Simulation summary

AlGaAs$_2$O$_8$ in I$\bar{4}$m2 was studied in DFT (r2SCAN) (remark: doubtful: the cell and its end members may not have kept one structure), where its E$_{mix}$ (ref. GaAsO$_4$ and AlAsO$_4$, both I41/amd) equals 2.363 meV atom⁻¹.